Ni2FeMnP2 (Pmn21) by DFT (r2SCAN) (remark: doubtful: it includes the strain energy of another functional's geometry) => enthalpy of formation -0.48 eV atom⁻¹
AlBAs2 (Amm2) by rVV10 => enthalpy of formation 0.36 eV atom⁻¹